Calculated properties

Task: estimate the rSCAN result for S substituting for Cr in potassium bichromate (No. 15) (sublattice concentration 1/8) (remark: doubtful: it includes the strain energy of another functional's geometry).
Answer: substitution energy E$_{sub}$ 0.4 eV